Within rev-vdW-DF2 on r2SCAN+rVV10 geometries, the reaction Al-O + H2O → Al-OH + H-O of one molecule with one Al-O bond in non-crystalline Al2O3 (at one 1.83 Å bond picked for a low transition state and for a low product, with the attacked Al bonded to 5 O, and the leaving O to 3 Al at angles of 118° and 148° to the bond) (remark: barely checked against measurements; a learned potential made the glass; other bonds change too; probably about 0.2 eV too low, to judge by coupled cluster on molecules; the search is unsure in glasses with a metal; includes a lasting rearrangement of the glass) is found to have a ΔE‡ (relative to the separated gas molecule and glass) of -0.78 eV.

Within rev-vdW-DF2//r2SCAN+rVV10, the reaction HfCl4 → HfCl3* + Cl* at a full inhibitor layer of methanethiol (bound by MeSH → CH3S* + ½ H2; 8.1 per nm²) on bare W(110) surface (1.48 nm² cell) (remark: not checked against measurements; other bonds change too; the inhibitors move aside, over an unknown barrier) is found to have a ΔE‡ relative to the separated reactants of -0.66 eV and an ETS(inhibited) − ETS(uninhibited), each at its best site of 1.96 eV.

Within r2SCAN+rVV10, the reaction O-[C3H9Si]* + HfCp(NMe2)3 → O-Hf(C5H5)(NMe2)2* + [C3H9Si]NMe2 (HfCp(NMe2)3 = (cyclopentadienyl)tris(dimethylamido)hafnium) at a full inhibitor layer of (dimethylamino)trimethylsilane (bound by SiMe3(NMe2) + H* → SiC3H9* + C2H7N; 2.8 per nm²) on amorphous SiO2 with 4.1×10¹⁴ OH/cm² (1.45 nm² cell) (remark: not checked against measurements; an unconfirmed saddle; one patch of a glass that a learned potential made; the slab has a lower form) is found to have a ΔE‡ relative to the separated reactants of 2.00 eV and a ΔE‡ (from the adsorbed state) of 2.64 eV.

The reaction Si-N + HF → Si-F + H-N of one molecule with one Si-N bond in silicon-rich hydrogenated amorphous silicon nitride (SiN:H) with 13% H (modelled as Si52N56H16) (at one 1.75 Å bond picked as typical, with the attacked Si bonded to 1 H and 3 N, and the leaving N to 3 Si at angles of 108° and 125° to the bond) was studied in r2SCAN+rVV10 (remark: barely checked against measurements; the glass is a bond-switching model; probably about 0.2 eV too low, to judge by coupled cluster on molecules; the attacked bond doesn't fully break), where its ΔE‡ (relative to the separated gas molecule and glass) equals 0.63 eV and its reaction barrier measured from the molecule's most stable state beside the bond equals 1.16 eV.

The reaction Hf(NEtMe)4 → C12H31HfN4* + H* (by C-H scission; Hf(NEtMe)4 = tetrakis(ethylmethylamido)hafnium) at a full inhibitor layer of butanal (bound by butanal → C4H7O* + ½ H2; 3.8 per nm²) on bare Ru(0001) surface (1.57 nm² cell) was studied in optB88-vdW//r2SCAN+rVV10 (remark: not checked against measurements; an unconfirmed saddle; the inhibitors move aside, over an unknown barrier), where its ΔE‡ relative to the separated reactants equals 0.35 eV, its ΔE‡ (from the adsorbed state) equals 1.40 eV and its ETS(inhibited) − ETS(uninhibited), each at its best site equals 2.98 eV.

Within rev-vdW-DF2//r2SCAN+rVV10, the reaction MoOF4 → MoOF3* + F* on amorphous HfO2 with 6.7×10¹⁴ OH/cm² (1.19 nm² cell) (remark: r2SCAN+rVV10 missed its lab check on barriers; a higher saddle may lie on the way; one patch of a glass that a learned potential made; other bonds change too) is found to have a ΔE‡ relative to the separated reactants of -1.17 eV.

The reaction [C2H3O2]* + Mo(PhEt)2 → [C2H3O2]Mo(PhEt)* + PhEt (Mo(PhEt)2 = bis(ethylbenzene)molybdenum) at a full inhibitor layer of acetic acid (bound by AcOH + NH2* → C2H3O2* + NH3; 4.3 per nm²), less one molecule per cell, on amorphous Si3N4 with surface densities of 4.3 NH2 and 4.3 NH per nm² (1.16 nm² cell) was studied in HSE06-D3(BJ)//r2SCAN+rVV10 (remark: not checked against measurements; from a constrained structure, not a true saddle; its edge-sharing tetrahedra may be unusually reactive; one patch of a glass that a learned potential made; the constraint may raise the top; the slab has a lower form), where its ΔE‡ relative to the separated reactants equals 0.97 eV and its ΔE‡ (from the adsorbed state) equals 2.08 eV.

Within PBE0-D3(BJ) on r2SCAN+rVV10 geometries, the reaction C=C + H2O → C(OH)-CH of one molecule with one C=C bond in C96H54 model of a-C:H at 36 at% H (at one 1.33 Å bond picked as typical, with the attacked C bonded to 3 C, and the double bond's other C to 3 C at angles of 108° and 125° to the bond) (remark: barely checked against measurements; the glass is a bond-switching model; probably about 0.2 eV too low, to judge by coupled cluster on molecules; the highest of 2 saddles) is found to have a ΔE‡ (relative to the separated gas molecule and glass) of 2.82 eV and a reaction barrier measured from the molecule's most stable state beside the bond of 2.95 eV.

The reaction [C5H7O2]* + HfCl4 → Cl* + [C5H7O2]HfCl3* at a full inhibitor layer of acetylacetone (enol) (bound by Hacac + OH* → C5H7O2* + H2O; 2.0 per nm²), less one molecule per cell, on amorphous TiO2 with 4.1 OH per nm² (1.46 nm² cell) was studied in optB88-vdW//r2SCAN+rVV10 (remark: not checked against measurements; from a constrained structure, not a true saddle; one patch of a glass that a learned potential made), where its ΔE‡ relative to the separated reactants equals -1.09 eV and its ΔE‡ (from the adsorbed state) equals 0.56 eV.

The reaction Mo(cht)(CO)3 → C10H7MoO3* + H* (by C-H scission, with the H going to the surface's N; Mo(cht)(CO)3 = tricarbonyl(cycloheptatriene)molybdenum) on bare TiN(100) surface (1.16 nm² cell) was studied in RPBE//r2SCAN+rVV10 (remark: r2SCAN+rVV10 missed its lab check on barriers), where its ΔE‡ relative to the separated reactants equals 2.11 eV.

The reaction Si-Si + H2 → Si-H + H-Si of one molecule with one Si-Si bond in hydrogenated amorphous silicon (a-Si:H) containing 10% hydrogen (H12Si108 supercell) (at one 2.44 Å bond picked as typical, with the attacked Si bonded to 4 Si, and the leaving Si to 4 Si at angles of 99°, 107° and 132° to the bond) was studied in r2SCAN on r2SCAN+rVV10 geometries (remark: barely checked against measurements; a learned potential made the glass; other bonds change too; some cells of the glass have a lower form; probably about 0.2 eV too low, to judge by coupled cluster on molecules; the highest of 4 saddles), where its ΔE‡ (relative to the separated gas molecule and glass) equals 2.46 eV.

The reaction [C6H5N]H* + Hf(NMe2)4 → [C6H5N]Hf(NMe2)3* + HNMe2 (Hf(NMe2)4 = tetrakis(dimethylamido)hafnium) at a full inhibitor layer of aniline (bound by aniline + OH* → C6H6N* + H2O; 3.9 per nm²), less one molecule per cell, on amorphous Ta2O5 with 4.7×10¹⁴ OH/cm² (1.27 nm² cell) was studied in r2SCAN+rVV10 (remark: not checked against measurements; from a constrained structure, not a true saddle; one patch of a glass that a learned potential made; the slab has a lower form; the true top may be higher), where its ΔE‡ relative to the separated reactants equals -0.20 eV and its ΔE‡ (from the adsorbed state) equals 0.59 eV.

The reaction Si-F + H2 → Si-H + HF of one molecule with one Si-F bond in fluorosilicate glass (SiOF) with 7 atomic percent fluorine (model composition Si36F8O68) (at one 1.59 Å bond picked for a low transition state, with the attacked Si bonded to F at 1.59, O at 1.61, O at 1.61 and O at 1.61 Å, and the leaving F to 1 Si) was studied in r2SCAN+rVV10 (remark: barely checked against measurements; the glass is a bond-switching model; probably about 0.2 eV too low, to judge by coupled cluster on molecules), where its ΔE‡ (relative to the separated gas molecule and glass) equals 2.48 eV and its reaction barrier measured from the molecule's most stable state beside the bond equals 2.59 eV.

Within rev-vdW-DF2//r2SCAN+rVV10, the reaction Hf(NMe2)4 → Hf(NMe2)3* + NMe2* (Hf(NMe2)4 = tetrakis(dimethylamido)hafnium) at a full inhibitor layer of hexanethiol (bound by HexSH → C6H13S* + ½ H2; 6.1 per nm²), less one molecule per cell, on bare Cu(111) surface (1.48 nm² cell) (remark: not checked against measurements; a surface atom is drawn up, over an unknown barrier; from a constrained structure, not a true saddle; its electronic state is in doubt) is found to have a ΔE‡ relative to the separated reactants of 3.68 eV and a ΔE‡ (from the adsorbed state) of 4.19 eV.

Within PBE0-D3(BJ) on r2SCAN+rVV10 geometries, the reaction La-O + H2O → La-OH + H-O of one molecule with one La-O bond in non-crystalline LaAlO3 (at one 2.5 Å bond picked for a low transition state, with the attacked La bonded to 6 O, and the leaving O to 1 Al and 3 La at angles of 91°, 111° and 141° to the bond) (remark: barely checked against measurements; a learned potential made the glass; other bonds change too; probably about 0.2 eV too low, to judge by coupled cluster on molecules; the search is unsure in glasses with a metal; the attacked bond doesn't fully break) is found to have a ΔE‡ (relative to the separated gas molecule and glass) of -0.88 eV.

The reaction Mo(cht)(CO)3 → Mo(cht)(CO)2* + CO* (Mo(cht)(CO)3 = tricarbonyl(cycloheptatriene)molybdenum) on bare Mo(110) (1.12 nm² cell) was studied in optB88-vdW//r2SCAN+rVV10 (remark: r2SCAN+rVV10 missed its lab check on barriers; a higher saddle may lie on the way), where its ΔE‡ relative to the separated reactants equals -4.64 eV.